Calculated properties

* PdSn (Pnma, No. 62): rev-vdW-DF2 (remark: doubtful: it includes the strain energy of another functional's geometry) formation energy -0.38 eV/atom
* hafnium ditelluride (P3̄m1, No. 164), sheet, 3 ML: DFT (LDA) work function 5.04 eV
* zirconium titanate (P2₁/m, No. 11): DFT-PBEsol mean electronic relative permittivity 6.122, long-wavelength refractive index (mean over directions) 2.474 [lab value: ZrTiO4 (Pbcn): refractive index = 2.2 (film, at 500 nm)]
* MoSiC₂ (P6₃mc, No. 186): DFT (r2SCAN) formation energy 0.22 eV/atom